{"compound": "F⁻-mediated aqueous Si–N bond hydrolysis in the SiF₃-NHSiH₃ cluster model of SiN_x", "system": "3 additional explicit H₂O, etchant at 1 mol L⁻¹, associative reaction path", "method": "r2SCAN-D4/SMD//B3LYP-D4", "remark": "this method missed its lab check; another path, with a much lower barrier, may be taken instead; ωB97M-V's Si-N barriers are far below those from measured etch rates", "Gibbs free energy barrier at 25 °C (largest rise from the reactants or any preceding minimum) [kJ mol⁻¹]": 65.9, "log10 of the Eyring rate constant per bond (s⁻¹) at 25 °C and 1 M etchant": 1.3}
{"compound": "methylated amorphous SiO2 (a model of SiOCH), with 2.8 Si-CH3 and 1.4 OH per nm²", "system": "reaction O-H* + SiH3Me → O-SiH2Me* + H2 (SiH3Me = methylsilane), 1.45 nm² cell", "method": "ωB97M-V//r2SCAN+rVV10", "remark": "not checked against measurements; one patch of a glass that a learned potential made; the slab may have a lower form", "ΔE_r for forming the adsorbed products from the non-interacting reactants [eV]": -1.23, "energy of the separated products relative to the separated reactants [eV]": -1.18, "energy required to desorb the gaseous product [eV]": 0.06}